First-principles data

## near-interface O vacancy in a-SiO₂/β-Ga₂O₃(2̄01), 2.9 Å into the β-Ga2O3 from interface 1, total charge +2, reaction: H in the O vacancy + H on a nearby anion → the vacancy + H2
r²SCAN + transition-state theory with a kT/h prefactor results
remark: one path at one site in one model; not checked against measurements
log10 of the forward rate constant (s⁻¹) from the ZPE-corrected barrier at 125 °C: 7.7
log10 of the forward rate constant (s⁻¹) from the ZPE-corrected barrier at 400 °C: 10.1
log10 of the backward rate constant in s⁻¹, including ZPE correction, at 125 °C: 9.0
log10 of the backward rate constant in s⁻¹, including ZPE correction, at 400 °C: 10.8

## an O vacancy near the interface of SiO2 on Si(110), 2.6 Å into the amorphous SiO2 from interface 1, total charge 0, reaction: Si-Si + H2 → Si-H + H-Si
HSE06 + transition-state theory with a kT/h prefactor results
remark: one path at one site in one model; may include a change elsewhere in the stack; not checked against measurements
log10 of the forward rate constant (s⁻¹) from the ZPE-corrected barrier at 125 °C: -14.7
log10 of the forward rate constant (s⁻¹) from the ZPE-corrected barrier at 400 °C: -3.2
log10 of the backward rate constant in s⁻¹, including ZPE correction, at 125 °C: -23.2
log10 of the backward rate constant in s⁻¹, including ZPE correction, at 400 °C: -8.2

## SiO₂ on Si₀.₇₅Ge₀.₂₅(001) with the in-plane lattice parameter of the Si₀.₇₅Ge₀.₂₅ fixed to that of Si, Si dangling bond (backed by two Si and one Ge, a model of the Pb1 centre) near the interface, 1.0 Å into the Si0.75Ge0.25 from interface 1, total charge 0, reaction: Si-Cl + H2O → Si-OH + HCl
HISS + transition-state theory with a kT/h prefactor results
remark: one path at one site in one model; not checked against measurements
log10 of the forward rate constant (s⁻¹) from the ZPE-corrected barrier at 125 °C: -3.6
log10 of the forward rate constant (s⁻¹) from the ZPE-corrected barrier at 400 °C: 3.4
log10 of the backward rate constant in s⁻¹, including ZPE correction, at 125 °C: 1.9
log10 of the backward rate constant in s⁻¹, including ZPE correction, at 400 °C: 6.6

## a Si dangling bond (backed by three Si) near the interface of Al2O3 on Si(001), 0.5 Å into the Si from interface 2, the lower (001) face of Si against Al2O3, total charge 0, reaction: Si-F + H2O → Si-OH + HF
RPBE + transition-state theory with a kT/h prefactor results
remark: one path at one site in one model; not checked against measurements
log10 of the forward rate constant (s⁻¹) from the ZPE-corrected barrier at 125 °C: -0.3
log10 of the forward rate constant (s⁻¹) from the ZPE-corrected barrier at 400 °C: 5.3
log10 of the backward rate constant in s⁻¹, including ZPE correction, at 125 °C: 2.5
log10 of the backward rate constant in s⁻¹, including ZPE correction, at 400 °C: 7.0

## an O vacancy near the interface of nitrided SiO2 on the polar faces of 4H-SiC, 0.4 Å into the amorphous SiO2 from interface 1, the Si face, (0001), of 4H-SiC against nitrided SiO2, total charge +1, reaction: Si-H-Si → Si-Si + H on a nearby anion
HISS + transition-state theory with a kT/h prefactor results
remark: one path at one site in one model; not checked against measurements
log10 of the forward rate constant (s⁻¹) from the ZPE-corrected barrier at 125 °C: -12.0
log10 of the forward rate constant (s⁻¹) from the ZPE-corrected barrier at 400 °C: -1.6
log10 of the backward rate constant in s⁻¹, including ZPE correction, at 125 °C: -2.7
log10 of the backward rate constant in s⁻¹, including ZPE correction, at 400 °C: 3.9

## a Ge dangling bond (backed by two Ge and one O) near the interface of GeO2 on Ge(001), 0.9 Å into the Ge from interface 1, total charge -1, reaction: Ge-H → bare Ge + H in a nearby bond
r²SCAN + transition-state theory with a kT/h prefactor results
remark: one path at one site in one model; more than one step, with one saddle converged; a carrier stays in the bands, so the reacting atoms have another charge; not checked against measurements
log10 of the forward rate constant (s⁻¹) from the ZPE-corrected barrier at 125 °C: -10.5
log10 of the forward rate constant (s⁻¹) from the ZPE-corrected barrier at 400 °C: -0.7
log10 of the backward rate constant in s⁻¹, including ZPE correction, at 125 °C: 4.9
log10 of the backward rate constant in s⁻¹, including ZPE correction, at 400 °C: 8.4

## Si3≡Si• dangling bond near the HfSiO₄/Si(001) interface, 0.6 Å into the Si from interface 1, the upper (001) face of Si against HfSiO4, total charge 0, reaction: Si-H + HF → Si-F + H2
r²SCAN + transition-state theory with a kT/h prefactor results
remark: one path at one site in one model; not checked against measurements
log10 of the forward rate constant (s⁻¹) from the ZPE-corrected barrier at 125 °C: -2.2
log10 of the forward rate constant (s⁻¹) from the ZPE-corrected barrier at 400 °C: 4.2
log10 of the backward rate constant in s⁻¹, including ZPE correction, at 125 °C: -7.4
log10 of the backward rate constant in s⁻¹, including ZPE correction, at 400 °C: 1.1

## regular Al–O bond near the a-Al₂O₃/SnO(001) interface, 0.4 Å into the amorphous Al2O3 from interface 1, total charge 0, reaction: Al-O + H2 → Al-H + H-O
r²SCAN+rVV10 + transition-state theory with a kT/h prefactor results
remark: one path at one site in one model; an end point may not be fully relaxed; may include a change elsewhere in the stack; not checked against measurements
log10 of the forward rate constant (s⁻¹) from the ZPE-corrected barrier at 125 °C: 9.6
log10 of the forward rate constant (s⁻¹) from the ZPE-corrected barrier at 400 °C: 11.2

## O vacancy close to the interface between Al₂O₃ and 4H-SiC(0001), 3.4 Å into the amorphous Al2O3 from interface 1, the Si face, (0001), of 4H-SiC against Al2O3, total charge +1, reaction: H in the O vacancy → the vacancy + H on a nearby anion
HSE06 + transition-state theory with a kT/h prefactor results
remark: one path at one site in one model; may include a change elsewhere in the stack; more than one step, with one saddle converged; not checked against measurements
log10 of the forward rate constant (s⁻¹) from the ZPE-corrected barrier at 125 °C: -22.1
log10 of the forward rate constant (s⁻¹) from the ZPE-corrected barrier at 400 °C: -7.6

## near-interface O vacancy in a-Al₂O₃/β-Ga₂O₃(2̄01), 3.1 Å into the β-Ga2O3 from interface 2, total charge +1, reaction: H in the O vacancy → the vacancy + H on a nearby anion
HSE06 + transition-state theory with a kT/h prefactor results
remark: one path at one site in one model; not checked against measurements
log10 of the forward rate constant (s⁻¹) from the ZPE-corrected barrier at 125 °C: -15.3
log10 of the forward rate constant (s⁻¹) from the ZPE-corrected barrier at 400 °C: -3.6
log10 of the backward rate constant in s⁻¹, including ZPE correction, at 125 °C: -0.1
log10 of the backward rate constant in s⁻¹, including ZPE correction, at 400 °C: 5.4

## an O vacancy near the interface of amorphous Al2O3 on amorphous SiO2, 0.9 Å into the amorphous SiO2 from interface 1, total charge 0, reaction: Si-Si + H2O → Si-OH + H-Si
HSE06 + transition-state theory with a kT/h prefactor results
remark: one path at one site in one model; an end point may not be fully relaxed; more than one step, with one saddle converged; not checked against measurements
log10 of the forward rate constant (s⁻¹) from the ZPE-corrected barrier at 125 °C: -10.4
log10 of the forward rate constant (s⁻¹) from the ZPE-corrected barrier at 400 °C: -0.7

## a Si dangling bond (backed by two Si and one O) near the interface of HfO2 on Si(001), 0.4 Å into the Si from interface 1, the upper (001) face of Si against HfO2, total charge 0, reaction: Si-H → H in one of that atom's back bonds
HSE06 + transition-state theory with a kT/h prefactor results
remark: one path at one site in one model; this method missed its lab check
log10 of the forward rate constant (s⁻¹) from the ZPE-corrected barrier at 125 °C: -10.8
log10 of the forward rate constant (s⁻¹) from the ZPE-corrected barrier at 400 °C: -0.9